Simulation summary

formula; symmetry; theory; 2p-projected electron count per O site in the occupied bands; normalized first moment of the occupied O 2p projected density of states about the VBM [eV]
AgMg2NpO6; R3; r²SCAN; 4.8; -2.99